Compound & Symmetry & Functional & Result \\
\hline
Ni₃Cu₃Sn₂ & Amm2 & PBE & atomic volume 14 Å³/atom \\
rhombohedral KNbO3 & R3m & PBE & calculated energy band gap 2.4 eV \\